First-principles data

ZrSr6O8 in Fm-3m
functional: DFT-HSE06
computed Eg: 5.30 eV

Rb2VMnF6 in Fm-3m
functional: r2SCAN+SOC
computed Eg: 2.10 eV

InCsS2 in I-4m2
functional: DFT-HSE06
computed Eg: 2.78 eV

t-zirconia, +3% uniaxial strain along [100], other dimensions held
functional: WC
computed Eg: 3.73 eV
observed: unstrained ZrO2 (tetragonal, P42/nmc): band gap 5.8 eV

Ni5In in C2/m
functional: DFT-HSE06
remark: doubtful: the cell isn't fully relaxed
computed Eg: 0.00 eV

mercury(II) molybdate in C2/c
functional: DFT-HSE06
computed Eg: 3.57 eV

GaAgI4 in I-4, at 3 GPa
functional: HISS
computed Eg: 3.31 eV

ZnLiRbO2 in P3m1, on the lattice of KLiZnO2
functional: DD-r2SCANH
computed Eg: 4.95 eV